Simulation summary

## AgGa2Te4 (P-42m)
r2SCAN+rVV10 results
Ag 4d orbital occupancy per atom: 9.8
centre of gravity of the occupied Ag 4d states with respect to the Fermi energy: -4.19 eV
Ga 4s orbital occupancy per atom: 1.1
centre of gravity of the occupied Ga 4s states with respect to the Fermi energy: -7.15 eV
Ga 4p orbital occupancy per atom: 1.9
Te 5s orbital occupancy per atom: 1.7

## La2Pd4Ga3Sn (P-4m2)
r2SCAN results
Sn 5p orbital occupancy per atom: 2.6
centre of gravity of the occupied Sn 5p states with respect to the Fermi energy: -3.00 eV

## Hf6IrSn2 (P-62m)
r2SCAN results
Hf 5d orbital occupancy per atom: 3.1
centre of gravity of the occupied Hf 5d states with respect to the Fermi energy: -1.92 eV
Ir 5d orbital occupancy per atom: 7.8
centre of gravity of the occupied Ir 5d states with respect to the Fermi energy: -3.61 eV
Sn 5s orbital occupancy per atom: 1.3
centre of gravity of the occupied Sn 5s states with respect to the Fermi energy: -8.13 eV

## Ba3Pt2Ga4 (C2/m)
r2SCAN results
Ba 5p orbital occupancy per atom: 5.9
centre of gravity of the occupied Ba 5p states with respect to the Fermi energy: -13.78 eV
Pt 5d orbital occupancy per atom: 9.1
centre of gravity of the occupied Pt 5d states with respect to the Fermi energy: -3.16 eV
Ga 4s orbital occupancy per atom: 1.4
centre of gravity of the occupied Ga 4s states with respect to the Fermi energy: -6.09 eV

## CsLiYCl5 (C2/c)
r2SCAN+rVV10 results
Cs 5p orbital occupancy per atom: 6.0
occupied Cs 5p band centre relative to the VBM: -5.44 eV
Y 4d orbital occupancy per atom: 1.6
Cl 3p orbital occupancy per atom: 5.6
occupied Cl 3p band centre relative to the VBM: -0.97 eV

## CaV2Ga4 (I4/mmm)
r2SCAN results
V 3d orbital occupancy per atom: 4.0
centre of gravity of the occupied V 3d states with respect to the Fermi energy: -1.50 eV
Ga 4s orbital occupancy per atom: 1.1
centre of gravity of the occupied Ga 4s states with respect to the Fermi energy: -6.90 eV
Ga 4p orbital occupancy per atom: 2.4
centre of gravity of the occupied Ga 4p states with respect to the Fermi energy: -3.24 eV

## Ti2CoPt (P4/mmm)
r2SCAN results
Ti 3d orbital occupancy per atom: 2.9
centre of gravity of the occupied Ti 3d states with respect to the Fermi energy: -2.31 eV
Co 3d orbital occupancy per atom: 7.8
centre of gravity of the occupied Co 3d states with respect to the Fermi energy: -2.70 eV
Pt 5d orbital occupancy per atom: 8.9
centre of gravity of the occupied Pt 5d states with respect to the Fermi energy: -4.26 eV

## Ca2MnPd3Sb4 (P-4m2)
r2SCAN results
Sb 5p orbital occupancy per atom: 3.9
centre of gravity of the occupied Sb 5p states with respect to the Fermi energy: -3.34 eV

## CaSn(OH)2Br2 (P3m1)
r2SCAN results
H 1s orbital occupancy per atom: 0.3
occupied H 1s band centre relative to the VBM: -6.29 eV
Br 4p orbital occupancy per atom: 5.6
occupied Br 4p band centre relative to the VBM: -2.34 eV

## Sc3HfZr4 (Pmn21)
r2SCAN results
Sc 3d orbital occupancy per atom: 1.8
centre of gravity of the occupied Sc 3d states with respect to the Fermi energy: -1.02 eV
Hf 5d orbital occupancy per atom: 3.1
centre of gravity of the occupied Hf 5d states with respect to the Fermi energy: -1.17 eV
Zr 4d orbital occupancy per atom: 3.2
centre of gravity of the occupied Zr 4d states with respect to the Fermi energy: -1.25 eV

## gupeiite (triiron silicide)
r2SCAN results
Fe 3d orbital occupancy per atom: 6.9
centre of gravity of the occupied Fe 3d states with respect to the Fermi energy: -2.49 eV
Si 3p orbital occupancy per atom: 3.2
centre of gravity of the occupied Si 3p states with respect to the Fermi energy: -4.74 eV

## La3Fe2Ge2N3 (I4/mmm)
r2SCAN results
Ge 4s orbital occupancy per atom: 1.3
centre of gravity of the occupied Ge 4s states with respect to the Fermi energy: -8.90 eV
Ge 4p orbital occupancy per atom: 2.7
centre of gravity of the occupied Ge 4p states with respect to the Fermi energy: -3.46 eV
N 2p orbital occupancy per atom: 4.0
centre of gravity of the occupied N 2p states with respect to the Fermi energy: -2.88 eV